DFT results

Formula & Case & Method & Remark & Result \\
\hline
amorphous HfO$_2$ slab, bare before O was replaced by 2 F at 10.0 per nm² & recoil ejection of HfF from the surface, HfF with its bridging ligands kicked collectively along the outward normal, 3 Hf–O + 2 Hf–F + 1 F–Hf bonds to the surface, Hf depth 3.39 Å below the top atom, cell area 1.19 nm², 0 K & PBEsol on r²SCAN geometries & not checked against measurements; a learned potential made the glass & E$_{removal}$ (neutral HfF to infinite separation, unrelaxed) 20.45 eV \\
surface obtained by adding 14.5 Cl atoms per nm² to bare Al(111) & recoil ejection of AlCl from the surface, kick along the outward normal to the group fragment of 1 Al and 1 Cl as a whole with ligands that it shared with its neighbours, which has 8 Al-Al and 1 Cl-Al bonds to the surface and whose Al lies 5.68 Å below the highest atom, 0.83 nm² cell at 0 K & DFT (r2SCAN) & this method missed its lab check on differences between elements' cohesive energies & frozen-atom removal energy (to take neutral fragment of 1 Al and 1 Cl far away with every atom frozen) 4.96 eV \\